First-principles data

Cd2SeS [Pmn2_1], +1.5% biaxial strain in (001), no Poisson relaxation by revPBE → theoretical E_gap 0.77 eV